DFT-r2SCAN predicts that MgHf4InC2 (P-6m2) has a lattice constant a of 3.296 Å, a lattice constant c of 15.23 Å, a density of 10.16 g/cm³ and a mean distance to the nearest neighbour of 2.498 Å.
DFT-r2SCAN gives Ni3Pb (I4/mmm) a lattice constant a of 3.835 Å, a lattice constant c of 7.233 Å, a density of 11.97 g/cm³, a mean distance to the nearest neighbour of 2.635 Å and a mean distance from Pb to its 12 nearest neighbours of 2.661 Å.
DFT-r2SCAN predicts that Bi4SSe5 (C2/m) has a lattice constant a of 18.37 Å, a lattice constant b of 4.164 Å, a lattice constant c of 8.242 Å, a density of 6.829 g/cm³, a mean distance to the nearest neighbour of 2.764 Å and a β of the conventional cell of 103.0 °.
r2SCAN+D3(BJ) predicts that Mo5S6Se4 (Cm) has a lattice constant a of 12.79 Å, a lattice constant b of 3.224 Å, a lattice constant c of 14.45 Å, a density of 5.769 g/cm³, a mean distance to the nearest neighbour of 2.429 Å and a β of the conventional cell of 107.4 °.